Calculated properties

Compound, System, Theory, Bader charge of Y (average) [e], Bader charge of Hf (average) [e], Bader charge of Ta (average) [e], Bader charge of O (average) [e]
antipolar orthorhombic Pbca HfO2 with cation fractions of 6.25% yttrium and 6.25% tantalum, "clamped to the polar phase's (001) plane at 0% biaxial strain, in its own lowest orientation, one quasi-random Hf28Y2Ta2O64 cell", r2SCAN+rVV10, 2.25, 2.73, 3.04, -1.36